First-principles data

With an optimally tuned hybrid with spin-orbit coupling, we obtain for CsLuS2 [P63/mmc, #194] a calculated bandgap of 3.74 eV.
With HSE06, we obtain for TlTeOF5 [Cm, #8] a calculated bandgap of 4.06 eV.
With HSE06, we obtain for K2PdClF3 [Amm2, #38] a calculated bandgap of 3.30 eV.
Calculations on AgNiCrF6 [R3, #146] with PBE yield a calculated Eg (direct) of 1.55 eV.
Calculations on LuAl3Se6 [P-31c] with HSE06 yield a calculated Eg (direct) of 3.98 eV.
With r2SCAN, we obtain for ThCr2Si2-type SrRh2As2 a density of 7.39 g/cc, a cohesion energy of 4.57 eV per atom and an electronic DOS g(EF) of 0.63 per eV per atom.
Calculations on NaPd2H2 [P-3m1, #164] with r2SCAN yield a mean atomic volume of 11.1 Å³/atom.
With r²SCAN+U, we obtain for AgPdCrF6 [P42nm, #102] a formation enthalpy of -2.05 eV per atom.